In experiments on unstrained AgAlS2 (chalcopyrite, I-42d), the band gap is 3.13 eV. According to HISS, silver aluminum sulfide [No. 156] (biaxially strained by +3% in the (0001) plane) has a calculated electronic band gap of 3.33 eV. According to PBEsol, Li4NCl [No. 166] (biaxially strained by +1% in the (0001) plane) (remark: doubtful) has a reciprocal of the direction-averaged inverse hole effective mass of 0.960 m_e. According to PBEsol, Y2ZnNiB2N2 [No. 115] has a formation energy of -1.06 eV atom⁻¹. According to r²SCAN, In4AlP4Sb [Imm2] (+1.5% uniaxial strain along [010]) has an E_strain of 1.642 meV atom⁻¹ and a σ_uniaxial (tensile > 0) of 1.330 GPa. According to v2-sregTM, B11 TiAu [No. 129] has a density of states within about 0.2 eV of the Fermi energy of 0.518 states/eV per atom and an average Fermi velocity of 4.258 10⁵ m/s. At the OFR2 level, MgAg4Sn [No. 216] shows a volume per atom of 19.1 Å³ per atom. At the rVV10 level, TiW3S6Te2 [No. 156] shows a calculated electronic band gap of 0.00 eV. At the PET-OMat-S (machine-learned potential) level, Na2TlBiBr6 [R3] shows a formation energy of -1.25 eV atom⁻¹.